Relaxed structures from a DFT study of a Si vacancy near the interface of HfO2/SiO2 on Si0.75Ge0.25(001) strained to Si

They can include metastable forms and reference structures, such as a clean host or a free molecule. Learned potentials proposed many of the starting structures, and made any amorphous part.

A periodic cell (Ge22H4Hf33O130Si99, charge -1, net moment 1 μB), relaxed in HSE06:
288
Lattice="10.8885 0 0 0 10.8885 0 1.0626 -0.3853 38.1647" pbc="T T T"
O 2.82 2.73 0.078
O 8.289 8.107 0.127
Si 4.022 3.825 0.239
Si 9.453 9.238 0.217
Si 1.576 1.712 0.334
Si 1.972 7.033 0.302
Si 4.04 9.358 0.289
Si 7.18 6.957 0.407
Si 7.47 1.767 0.504
Si 9.103 3.528 0.501
Si 0.215 8.101 1.508
Ge 2.798 0.021 1.551
Si 8.479 0.012 1.642
Si 5.643 2.735 1.619
Si 3.035 5.471 1.641
Ge 5.555 8.144 1.636
Ge 8.268 5.355 1.734
Ge 10.924 2.713 1.764
Si 4.262 1.339 2.945
Ge 1.52 4.175 2.997
Si 9.774 6.75 2.96
Si 1.485 9.485 2.974
Ge 6.985 9.576 2.977
Si 6.881 4.054 3.135
Si 4.303 6.764 3.113
Si 9.731 1.254 3.176
Ge 8.366 8.114 4.346
Si 5.574 0.002 4.374
Ge 2.894 2.697 4.356
Si 8.307 2.674 4.423
Si 0.155 5.464 4.432
Si 2.875 8.159 4.365
Si 5.615 5.428 4.515
Si 0.22 10.801 4.469
Si 6.935 1.328 5.747
Si 1.523 6.811 5.74
Si 1.549 1.325 5.798
Si 4.221 4.061 5.781
Si 9.686 4.056 5.779
Si 7.003 6.786 5.822
Si 4.244 9.508 5.763
Si 9.703 9.475 5.768
Ge 8.309 -0.047 7.123
Ge 5.566 2.668 7.143
Si 11.055 2.688 7.145
Ge 2.857 5.438 7.142
Si 2.921 -0.004 7.16
Si 8.362 5.431 7.177
Ge 11.03 8.101 7.161
Si 5.611 8.151 7.153
Si 9.696 1.318 8.502
Si 1.499 4.059 8.529
Ge 6.937 4.079 8.54
Si 4.254 6.786 8.523
Ge 1.527 9.518 8.541
Si 6.963 9.482 8.549
Si 4.242 1.316 8.587
Si 9.689 6.76 8.597
Si 10.981 -0.057 9.898
Si 5.641 -0.037 9.922
Si 2.887 2.741 9.888
Ge 8.326 2.652 9.912
Si 5.542 5.435 9.92
Si 11.07 5.405 9.934
Si 8.312 8.134 9.934
Ge 2.918 8.132 9.966
Si 1.5 1.328 11.118
Si 9.651 4.092 11.234
Si 6.957 6.732 11.24
Si 6.944 1.31 11.348
Si 4.235 4.064 11.345
Si 1.52 6.763 11.346
Si 4.342 9.498 11.312
Si 9.643 9.499 11.354
Ge 2.921 0.07 12.514
Ge 10.968 2.597 12.492
Si 5.703 2.78 12.68
Ge 8.089 5.199 12.654
Si 2.907 5.465 12.744
Ge 5.684 8.088 12.732
Si 11.004 8.099 12.692
Si 8.284 -0.022 12.772
Ge 1.38 4.038 13.893
Si 1.551 9.556 13.859
Si 4.277 1.385 14.018
Si 9.546 6.719 13.956
Si 9.548 1.468 14.074
Si 4.351 6.713 14.2
Ge 7 9.499 14.307
Si 10.419 4.917 15.112
Si 2.582 2.517 15.196
Si 0.439 0.229 15.272
Si 8.493 3.392 15.267
Si 3.245 8.689 15.291
Si 4.998 10.407 15.312
O 7.048 4.252 15.359
Si 6.072 5.564 15.559
Si 8.247 7.821 15.592
O 1.536 1.365 15.701
O 7.033 6.802 15.964
H 11.028 5.29 16.398
O 8.34 2.482 16.649
O 3.024 3.312 16.555
H 5.231 -0.097 16.738
O 11.173 10.28 16.693
O 2.466 8.652 16.782
O 5.202 5.307 16.913
O 8.946 8.07 17.083
Si 1.284 9.393 17.626
Si 2.619 3.393 18.107
Si 7.981 2.772 18.186
O 6.54 3.503 18.284
O 1.133 4.046 18.303
Si 5.365 4.608 18.337
O 10.077 5.971 18.283
Si 9.808 7.56 18.356
O 11.235 8.309 18.379
O 2.67 1.911 18.718
O 9.316 3.533 18.752
O 3.869 4.173 18.809
O 1.994 10.274 18.793
Si 10.585 4.559 18.89
O 7.689 1.432 19.031
O 5.937 5.604 19.488
Si 2.067 0.756 19.638
O 9.024 7.835 19.793
O 0.557 1.245 20.021
O 6.699 10.1 20.113
Si 7.581 0.564 20.375
O 10.814 4.779 20.464
O 9.141 0.228 20.723
O 2.925 0.596 20.998
Si 6.397 5.2 20.984
Si 10.429 1.03 21.226
O 7.84 4.55 21.269
Si 9.207 8.016 21.39
Hf 6.025 8.807 21.416
O 5.297 4.171 21.622
O 7.044 1.274 21.722
O 6.391 6.671 21.69
O 3.273 5.782 21.836
O 10.364 8.96 21.829
Hf 9.728 4.476 22.004
O 10.078 2.421 22.065
O 4.19 8.247 22.067
O 9.32 6.594 22.226
O 7.855 8.579 22.206
O 2.85 3.175 22.325
O 1.591 7.733 22.312
Si 3.897 4.385 22.356
O 11.135 0.303 22.496
Si 3.046 7.209 22.538
O 5.465 10.26 22.707
Hf 3.123 1.059 22.898
O 11.291 4.83 23.335
Hf 0.735 9.254 23.301
O 2.636 9.982 23.44
Hf 7.593 6.653 23.491
Hf 6.594 0.88 23.622
O 4.885 1.931 23.703
O 1.61 1.849 23.903
O 3.855 4.607 24.014
O 6.488 5.021 23.995
Hf 10.462 1.562 24.107
O 8.426 2.001 24.136
O 8.872 4.887 24.116
O 3.371 7.22 24.21
O 5.902 7.617 24.238
Hf 1.86 3.854 24.348
Hf 4.481 9.212 24.271
O 11.489 7.844 24.829
Hf 10.442 6.054 24.899
O 10.658 10.628 24.889
O 8.749 7.457 24.951
O 6.245 10.186 25.022
O 3.73 0.343 25.243
Hf 7.515 3.619 25.174
Hf 5.059 5.928 25.155
O 11.014 3.076 25.425
O 6.584 1.7 25.648
O 1.39 5.5 25.635
Hf 4.547 2.193 25.843
O 2.73 3.023 26.061
O 5.601 4.017 26.099
Hf 2.183 7.332 26.174
O 3.731 8.79 26.179
O 6.715 6.278 26.498
O 3.773 6.036 26.674
O 8.629 9.774 26.675
O 9.796 6.004 26.773
Hf 6.849 -0.229 26.883
Hf 8.315 7.588 26.945
Hf 10.549 10.435 26.944
O 1.474 0.78 27.016
O 1.302 9.13 27.035
O 8 3.76 27.07
Hf 3.043 10.482 27.07
O 9.943 1.46 27.199
Hf 0.951 2.717 27.32
O 4.714 0.921 27.502
O 6.512 8.849 27.709
Hf 6.523 4.924 28.057
O 1.968 6.916 28.232
O 9.988 7.939 28.184
O 7.272 1.149 28.32
O 10.397 3.917 28.36
Hf 8.886 2.501 28.535
O 2.247 3.795 28.48
O 4.916 3.7 28.638
Hf 3.396 5.472 28.655
O 8.036 6.176 28.711
Hf 9.967 5.858 28.908
O 5.231 6.411 29.004
O 2.789 9.726 29.039
O 10.637 10.332 29.022
Hf 0.846 8.511 29.137
Hf 5.605 1.887 29.349
O 0.927 1.871 29.512
Hf 5.773 8.35 29.538
O 7.306 3.46 29.564
O 5.42 10.503 29.811
O 3.737 1.516 30.043
O 11.081 6.931 30.267
O 9.274 1.867 30.422
Hf 2.362 2.973 30.356
O 2.904 5.106 30.534
O 7.384 8.217 30.518
Hf 10.9 0.483 30.737
Hf 3.628 10.379 30.685
O 9.547 4.645 30.909
O 0.897 9.354 31.043
O 4.428 8.493 31.053
O 5.857 2.493 31.397
Hf 7.933 3.232 31.555
O 1.952 0.84 31.748
O 1.066 3.682 31.816
Si 10.585 4.487 32.125
Si 7.717 8.399 32.086
O 3.511 3.379 32.215
O 7.072 4.915 32.229
O 9.174 7.833 32.339
Hf 11.163 7.859 32.302
O 9.883 0.091 32.427
O 2.4 7.209 32.411
O 7.472 9.942 32.466
Hf 2.52 5.181 32.612
Si 4.831 2.591 32.665
O 7.815 1.693 32.778
O 11.243 5.804 32.771
O 6.512 7.58 32.899
O 3.211 9.831 32.855
O 4.252 1.105 33.013
Si 8.415 0.236 33.076
Si 2.742 0.465 33.141
O 4.733 5.947 33.087
Hf 4.057 7.946 33.119
O 9.771 3.573 33.225
Si 6.381 5.932 33.237
O 5.423 3.296 34.007
O 11.173 8.706 34.092
O 1.91 0.771 34.448
O 2.448 5.186 34.567
O 7.183 5.829 34.648
O 8.262 0.047 34.694
Si 9.977 3.41 34.89
O 3.421 7.59 34.969
O 11.504 2.865 35.221
O 8.787 2.473 35.407
O 9.619 4.885 35.424
O 9.257 7.436 35.392
O 3.478 2.504 35.473
Si 5.102 2.764 35.535
Si 10.748 8.114 35.526
O 6.188 1.538 35.641
Si 1.946 1.932 35.591
Si 8.477 6.037 35.62
Si 2.442 6.43 35.596
Si 7.798 1.214 35.711
O 11.823 6.959 35.856
O 5.427 3.74 36.794
O 10.799 9.17 36.783
O 1.851 1.224 37.036
O 2.828 5.844 37.06
O 7.848 5.962 37.106
O 8.102 0.748 37.211
H 5.753 9.543 37.244
H 10.645 3.56 37.335
O 3.983 7.884 37.976

A periodic cell (Ge22H4Hf33O130Si99, charge -2), relaxed in HSE06:
288
Lattice="10.8885 0 0 0 10.8885 0 1.0626 -0.3853 38.1647" pbc="T T T"
O 2.826 2.749 0.061
O 8.295 8.128 0.108
Si 4.029 3.843 0.243
Si 9.462 9.258 0.22
Si 1.586 1.731 0.344
Si 1.984 7.056 0.312
Si 4.049 9.378 0.293
Si 7.191 6.979 0.413
Si 7.478 1.785 0.515
Si 9.111 3.549 0.504
Si 0.225 8.125 1.514
Ge 2.81 0.042 1.559
Si 5.651 2.756 1.624
Si 3.049 5.493 1.647
Ge 5.567 8.169 1.641
Si 8.492 0.033 1.65
Ge 8.284 5.38 1.738
Ge 10.936 2.742 1.769
Si 4.271 1.363 2.956
Ge 1.534 4.201 3.008
Si 9.787 6.777 2.972
Si 1.495 9.511 2.983
Ge 6.996 9.6 2.988
Si 6.891 4.081 3.136
Si 4.316 6.79 3.122
Si 9.742 1.282 3.183
Si 5.587 0.03 4.386
Ge 2.906 2.723 4.37
Si 8.318 2.706 4.43
Si 0.174 5.497 4.444
Ge 8.377 8.14 4.361
Si 2.888 8.187 4.374
Si 5.631 5.454 4.521
Si 0.231 10.833 4.478
Si 1.556 1.357 5.814
Si 6.944 1.364 5.758
Si 4.236 4.093 5.79
Si 9.702 4.09 5.786
Si 1.539 6.847 5.759
Si 7.016 6.808 5.837
Si 4.256 9.536 5.777
Si 9.71 9.512 5.777
Ge 8.319 -0.008 7.135
Si 2.935 0.033 7.173
Ge 5.581 2.708 7.16
Si 11.063 2.726 7.162
Ge 2.877 5.469 7.157
Si 8.385 5.46 7.194
Ge 11.039 8.145 7.172
Si 5.625 8.175 7.165
Si 9.693 1.367 8.521
Si 1.515 4.096 8.547
Si 4.286 6.8 8.547
Si 4.25 1.357 8.601
Ge 6.971 4.103 8.564
Si 9.705 6.805 8.614
Si 6.97 9.517 8.556
Ge 1.533 9.565 8.555
Si 5.662 0.01 9.925
Si 10.99 0.01 9.91
Si 2.914 2.798 9.914
Si 11.083 5.445 9.949
Si 8.32 8.182 9.948
Ge 8.32 2.663 9.973
Si 5.591 5.455 9.952
Ge 2.921 8.154 9.955
Si 1.493 1.406 11.141
Si 9.631 4.17 11.251
Si 7.004 6.768 11.279
Si 4.326 9.548 11.274
Si 6.888 1.349 11.419
Si 4.336 4.038 11.377
Si 1.546 6.795 11.365
Si 9.647 9.567 11.36
Ge 2.909 0.102 12.497
Ge 10.975 2.715 12.52
Ge 8.105 5.244 12.747
Si 3.023 5.503 12.7
Ge 5.657 8.144 12.686
Si 11.019 8.172 12.678
Si 8.266 0.003 12.816
Si 5.812 2.869 12.85
Si 1.549 9.612 13.841
Si 4.306 1.371 13.948
Ge 1.523 4.105 13.863
Si 9.58 6.799 13.918
Si 9.544 1.547 14.067
Si 4.409 6.771 14.211
Ge 6.963 9.45 14.331
Si 2.639 2.496 15.138
Si 10.845 5.302 15.144
Si 0.424 0.3 15.231
Si 3.223 8.731 15.29
Si 4.981 10.426 15.309
Si 8.453 3.33 15.386
O 7.154 4.359 15.508
Si 6.364 5.816 15.529
Si 8.059 7.598 15.548
O 1.53 1.419 15.688
O 9.768 4.224 15.819
H 0.706 5.961 16.242
O 3.115 3.279 16.503
O 11.102 10.349 16.649
H 5.21 -0.055 16.73
O 8.139 2.321 16.663
O 2.393 8.698 16.772
O 5.53 5.704 16.972
O 8.686 7.842 17.116
Si 1.188 9.438 17.575
Si 2.673 3.438 18.03
Si 7.901 2.76 18.182
O 1.145 4.02 18.205
O 10.104 5.922 18.234
O 6.53 3.612 18.294
Si 5.429 4.79 18.276
Si 9.719 7.487 18.305
O 11.082 8.358 18.28
O 3.895 4.349 18.633
O 9.297 3.465 18.688
O 2.748 1.997 18.764
Si 10.579 4.485 18.791
O 1.889 10.341 18.753
O 7.548 1.483 19.1
O 5.928 5.683 19.547
Si 2.071 0.813 19.6
O 9.005 7.738 19.799
O 0.587 1.348 20.035
O 6.722 10.07 20.138
Si 7.583 0.549 20.388
O 10.8 4.684 20.387
O 9.17 0.252 20.64
O 2.923 0.58 20.966
Si 6.399 5.189 21.001
Si 10.438 1.048 21.2
O 7.846 4.543 21.274
Si 9.214 7.974 21.379
Hf 6.04 8.771 21.423
O 5.303 4.143 21.621
O 7.096 1.214 21.778
O 3.277 5.759 21.84
O 6.389 6.641 21.753
O 10.365 8.937 21.8
Hf 9.753 4.469 21.955
O 10.06 2.408 22.081
O 4.197 8.225 22.078
O 9.348 6.568 22.249
O 7.87 8.54 22.212
O 2.855 3.156 22.318
O 1.596 7.714 22.303
Si 3.904 4.363 22.356
O 11.123 0.288 22.467
Si 3.049 7.187 22.539
O 5.477 10.223 22.719
Hf 3.123 1.037 22.86
O 11.295 4.807 23.319
Hf 0.732 9.24 23.277
O 2.635 9.97 23.429
Hf 7.602 6.618 23.506
Hf 6.598 0.841 23.65
O 4.883 1.894 23.701
O 1.615 1.822 23.886
O 3.859 4.579 24.015
O 6.489 4.987 24.007
Hf 10.462 1.544 24.089
O 8.873 4.867 24.136
O 8.429 1.971 24.169
O 3.368 7.196 24.212
Hf 1.859 3.827 24.335
O 5.905 7.589 24.262
Hf 4.481 9.184 24.273
O 11.494 7.829 24.814
Hf 10.446 6.037 24.887
O 10.661 10.608 24.878
O 8.756 7.448 24.959
O 6.245 10.151 25.041
Hf 7.522 3.595 25.18
Hf 5.06 5.9 25.161
O 3.737 0.308 25.257
O 11.021 3.051 25.416
O 1.391 5.478 25.622
O 6.579 1.671 25.665
Hf 4.542 2.167 25.836
O 2.728 3.001 26.056
O 5.6 3.99 26.113
Hf 2.178 7.312 26.168
O 3.727 8.763 26.184
O 6.72 6.255 26.502
O 3.77 6.014 26.675
O 8.631 9.763 26.681
O 9.81 5.993 26.77
Hf 6.849 -0.246 26.896
Hf 8.32 7.571 26.946
Hf 10.553 10.422 26.935
O 1.478 0.762 27.016
O 1.3 9.112 27.034
O 8.004 3.742 27.078
Hf 3.045 10.46 27.072
O 9.949 1.446 27.203
Hf 0.956 2.7 27.314
O 4.709 0.911 27.51
O 6.515 8.83 27.717
Hf 6.527 4.906 28.062
O 1.962 6.897 28.228
O 9.987 7.926 28.187
O 7.275 1.135 28.331
O 10.404 3.901 28.358
Hf 8.892 2.486 28.539
O 2.252 3.779 28.478
O 4.917 3.693 28.657
Hf 3.397 5.459 28.657
O 8.044 6.158 28.712
Hf 9.976 5.844 28.905
O 5.232 6.399 29.007
O 2.79 9.706 29.043
O 10.64 10.32 29.019
Hf 0.846 8.498 29.135
Hf 5.605 1.875 29.354
O 0.933 1.857 29.514
Hf 5.775 8.336 29.544
O 7.312 3.448 29.568
O 5.421 10.488 29.812
O 3.739 1.503 30.05
O 11.084 6.919 30.266
O 9.282 1.856 30.425
Hf 2.365 2.963 30.358
O 2.898 5.097 30.535
O 7.388 8.209 30.522
Hf 10.904 0.47 30.737
Hf 3.627 10.365 30.688
O 9.555 4.633 30.906
O 0.899 9.342 31.042
O 4.429 8.481 31.055
O 5.861 2.484 31.399
Hf 7.938 3.224 31.559
O 1.954 0.827 31.751
O 1.07 3.668 31.82
Si 10.59 4.476 32.125
Si 7.723 8.389 32.089
O 3.517 3.372 32.214
O 7.077 4.908 32.229
O 9.18 7.82 32.337
Hf 11.17 7.849 32.307
O 9.888 0.082 32.428
O 2.406 7.199 32.413
O 7.481 9.931 32.474
Hf 2.524 5.171 32.62
Si 4.836 2.583 32.669
O 7.819 1.682 32.774
O 11.25 5.792 32.769
O 6.517 7.572 32.9
O 3.216 9.823 32.856
O 4.255 1.097 33.013
Si 8.421 0.229 33.083
Si 2.746 0.458 33.146
O 4.739 5.939 33.09
Hf 4.061 7.937 33.125
O 9.771 3.568 33.224
Si 6.387 5.923 33.242
O 5.43 3.292 34.006
O 11.177 8.706 34.088
O 1.916 0.767 34.452
O 2.456 5.189 34.572
O 7.191 5.825 34.649
O 8.266 0.048 34.7
Si 9.981 3.411 34.894
O 3.424 7.59 34.968
O 11.51 2.863 35.212
O 8.787 2.475 35.399
O 9.625 4.889 35.418
O 9.262 7.44 35.382
O 3.483 2.506 35.461
Si 5.107 2.767 35.54
Si 10.752 8.121 35.528
O 6.192 1.538 35.64
Si 1.952 1.932 35.595
Si 8.485 6.042 35.626
Si 2.446 6.432 35.606
Si 7.803 1.216 35.72
O 11.824 6.959 35.844
O 5.435 3.751 36.787
O 10.811 9.18 36.776
O 1.859 1.232 37.039
O 2.833 5.86 37.068
O 7.858 5.974 37.109
O 8.112 0.76 37.216
H 5.76 9.56 37.243
H 10.641 3.568 37.328
O 3.995 7.902 37.968

A periodic cell (Ge22H4Hf33O130Si99, charge -2), relaxed in HSE06:
288
Lattice="10.8885 0 0 0 10.8885 0 1.0626 -0.3853 38.1647" pbc="T T T"
O 2.824 2.71 0.061
O 8.296 8.085 0.115
Si 4.023 3.807 0.248
Si 9.455 9.221 0.227
Si 1.58 1.695 0.34
Si 1.975 7.018 0.311
Si 4.044 9.339 0.301
Si 7.184 6.942 0.416
Si 7.469 1.748 0.513
Si 9.104 3.508 0.509
Si 0.217 8.084 1.519
Ge 2.8 0.003 1.562
Si 5.642 2.713 1.627
Si 3.034 5.451 1.648
Ge 5.56 8.126 1.648
Si 8.477 -0.008 1.651
Ge 8.273 5.337 1.742
Ge 10.928 2.695 1.771
Si 4.263 1.318 2.961
Ge 1.524 4.153 3.011
Si 9.779 6.731 2.975
Si 1.489 9.465 2.987
Ge 6.989 9.556 2.994
Si 6.884 4.031 3.141
Si 4.306 6.741 3.123
Si 9.734 1.233 3.184
Si 5.576 -0.02 4.393
Si 8.308 2.65 4.435
Ge 2.897 2.676 4.374
Si 0.16 5.444 4.449
Si 2.879 8.136 4.379
Ge 8.37 8.093 4.365
Si 5.62 5.403 4.523
Si 0.22 10.782 4.481
Si 1.546 1.304 5.815
Si 6.94 1.302 5.769
Si 4.232 4.039 5.796
Si 9.685 4.034 5.792
Si 1.532 6.788 5.76
Si 7.005 6.759 5.836
Si 4.248 9.481 5.783
Si 9.708 9.456 5.786
Si 2.924 -0.024 7.174
Ge 5.574 2.648 7.165
Si 11.049 2.667 7.163
Ge 2.873 5.415 7.163
Si 8.363 5.407 7.194
Si 5.615 8.117 7.174
Ge 11.034 8.079 7.178
Ge 8.31 10.811 7.152
Si 9.682 1.308 8.529
Si 1.507 4.034 8.538
Si 4.245 1.293 8.602
Ge 6.943 4.061 8.57
Si 4.274 6.749 8.562
Si 9.691 6.738 8.615
Si 6.965 9.439 8.58
Ge 1.531 9.498 8.556
Si 5.657 -0.052 9.933
Si 10.975 -0.075 9.905
Si 2.897 2.729 9.903
Si 11.084 5.386 9.938
Ge 8.31 2.631 9.96
Si 5.548 5.388 9.981
Ge 2.926 8.11 9.979
Si 8.305 8.081 9.98
Si 1.509 1.301 11.114
Si 9.671 4.085 11.246
Si 6.989 6.65 11.327
Si 4.355 9.479 11.315
Si 6.879 1.324 11.393
Si 4.267 3.976 11.402
Si 1.526 6.747 11.36
Si 9.635 9.486 11.366
Ge 2.924 0.049 12.515
Ge 10.987 2.579 12.488
Si 2.923 5.435 12.735
Ge 5.699 8.077 12.744
Si 11.025 8.113 12.701
Si 8.277 -0.004 12.758
Si 5.779 2.822 12.834
Ge 8.195 5.165 12.784
Ge 1.376 4.04 13.893
Si 1.548 9.571 13.859
Si 4.265 1.377 13.975
Si 9.605 6.774 13.996
Si 9.531 1.494 14.067
Si 4.329 6.725 14.196
Ge 6.998 9.531 14.301
Si 10.434 4.941 15.13
Si 2.581 2.504 15.178
Si 8.446 3.487 15.171
Si 0.424 0.25 15.263
Si 3.236 8.697 15.282
Si 4.978 10.418 15.298
O 7.02 4.349 15.451
Si 6.041 5.647 15.583
Si 8.246 7.871 15.587
O 1.516 1.382 15.722
O 6.998 6.896 15.973
H 11.092 5.258 16.41
O 3.042 3.309 16.54
O 8.307 2.536 16.576
H 5.211 -0.095 16.728
O 11.163 10.289 16.691
O 2.462 8.657 16.786
O 5.17 5.405 16.949
O 8.931 8.107 17.1
Si 1.278 9.402 17.611
Si 7.967 2.801 18.112
Si 2.626 3.401 18.082
O 6.529 3.536 18.277
O 1.138 4.048 18.299
Si 5.353 4.64 18.329
O 10.073 5.991 18.279
Si 9.806 7.58 18.345
O 11.232 8.327 18.391
O 2.681 1.923 18.712
O 9.308 3.543 18.71
O 3.864 4.184 18.809
Si 10.578 4.564 18.846
O 1.985 10.283 18.791
O 7.688 1.462 18.991
O 5.923 5.621 19.503
Si 2.066 0.77 19.615
O 9.024 7.842 19.798
O 0.563 1.271 20.016
O 6.707 10.125 20.101
Si 7.581 0.602 20.336
O 10.797 4.776 20.434
O 9.137 0.261 20.709
O 2.922 0.61 20.986
Si 6.392 5.208 20.984
Si 10.431 1.051 21.211
O 7.837 4.569 21.286
Si 9.209 8.027 21.387
Hf 6.035 8.819 21.386
O 5.299 4.176 21.632
O 7.039 1.301 21.696
O 6.385 6.68 21.699
O 3.276 5.798 21.833
O 10.355 8.978 21.84
Hf 9.735 4.493 21.979
O 10.082 2.436 22.065
O 4.202 8.263 22.078
O 9.331 6.609 22.235
O 7.851 8.586 22.199
O 2.841 3.195 22.322
O 1.598 7.755 22.303
Si 3.894 4.399 22.351
O 11.137 0.32 22.483
Si 3.051 7.225 22.534
O 5.483 10.264 22.69
Hf 3.114 1.075 22.874
O 11.291 4.844 23.328
Hf 0.739 9.273 23.293
O 2.643 10.002 23.434
Hf 7.59 6.656 23.482
Hf 6.595 0.897 23.591
O 4.878 1.934 23.688
O 1.61 1.862 23.898
O 3.853 4.617 24.012
O 6.486 5.026 23.997
Hf 10.462 1.577 24.092
O 8.425 2.009 24.128
O 8.87 4.898 24.121
O 3.37 7.23 24.207
O 5.904 7.622 24.249
Hf 1.858 3.866 24.34
Hf 4.492 9.221 24.256
O 11.491 7.86 24.821
O 10.662 -0.246 24.882
Hf 10.441 6.069 24.886
O 8.745 7.469 24.948
O 6.251 10.2 25.005
O 3.735 0.35 25.249
Hf 7.517 3.628 25.169
Hf 5.059 5.936 25.155
O 11.014 3.086 25.42
O 6.582 1.711 25.634
O 1.387 5.513 25.628
Hf 4.546 2.199 25.83
O 2.73 3.033 26.055
O 5.601 4.025 26.103
Hf 2.184 7.344 26.165
O 3.733 8.8 26.17
O 6.715 6.287 26.501
O 3.771 6.044 26.67
O 8.633 9.783 26.668
O 9.798 6.017 26.765
Hf 6.854 -0.216 26.865
Hf 8.317 7.596 26.938
Hf 10.554 10.445 26.935
O 1.479 0.788 27.014
O 1.305 9.139 27.032
O 8.001 3.767 27.068
Hf 3.049 10.49 27.066
O 9.946 1.468 27.196
Hf 0.954 2.725 27.311
O 4.717 0.936 27.499
O 6.51 8.868 27.702
Hf 6.524 4.93 28.054
O 1.969 6.926 28.226
O 9.989 7.948 28.182
O 7.274 1.159 28.309
O 10.399 3.925 28.354
Hf 8.888 2.508 28.531
O 2.248 3.805 28.474
O 4.917 3.714 28.645
Hf 3.397 5.482 28.651
O 8.04 6.181 28.709
Hf 9.97 5.866 28.901
O 5.23 6.424 28.999
O 2.794 9.732 29.038
O 10.641 10.34 29.015
Hf 0.847 8.518 29.133
Hf 5.607 1.893 29.344
O 0.929 1.88 29.509
Hf 5.773 8.363 29.531
O 7.308 3.464 29.561
O 5.424 10.516 29.811
O 3.737 1.524 30.036
Hf 2.365 2.982 30.35
O 11.084 6.935 30.261
O 9.276 1.87 30.416
O 2.904 5.114 30.53
O 7.382 8.222 30.511
Hf 10.902 0.489 30.732
Hf 3.631 10.388 30.685
O 9.55 4.646 30.907
O 4.433 8.502 31.05
O 0.895 9.358 31.039
O 5.859 2.497 31.394
Hf 7.936 3.236 31.553
O 1.953 0.841 31.742
O 1.069 3.685 31.813
Si 10.587 4.488 32.124
Si 7.719 8.4 32.079
O 3.515 3.384 32.208
O 7.074 4.918 32.225
O 9.176 7.834 32.327
Hf 11.165 7.863 32.303
O 9.886 0.094 32.42
O 2.403 7.213 32.407
O 7.476 9.944 32.458
Hf 2.522 5.184 32.611
Si 4.833 2.594 32.663
O 7.817 1.693 32.769
O 11.246 5.806 32.766
O 6.517 7.583 32.895
O 3.211 9.833 32.852
O 4.251 1.106 33
Si 8.418 0.238 33.072
Si 2.741 0.467 33.138
O 4.737 5.951 33.082
Hf 4.057 7.948 33.12
O 9.775 3.572 33.223
Si 6.384 5.934 33.237
O 5.423 3.294 34.006
O 11.167 8.706 34.091
O 1.908 0.77 34.443
O 2.456 5.186 34.562
O 7.185 5.829 34.646
O 8.264 0.045 34.687
Si 9.98 3.407 34.892
O 3.422 7.588 34.964
O 11.508 2.862 35.215
O 8.788 2.468 35.396
O 9.62 4.882 35.42
O 9.256 7.431 35.385
O 3.479 2.498 35.462
Si 5.104 2.758 35.538
Si 10.746 8.111 35.529
O 6.191 1.531 35.631
Si 1.948 1.926 35.594
Si 8.477 6.034 35.626
Si 2.445 6.426 35.599
Si 7.801 1.208 35.712
O 11.823 6.951 35.837
O 5.43 3.73 36.796
O 10.803 9.158 36.786
O 1.854 1.213 37.033
O 2.826 5.839 37.058
O 7.847 5.953 37.107
O 8.107 0.74 37.207
H 10.633 3.529 37.333
H 5.756 9.524 37.253
O 3.99 7.865 37.976
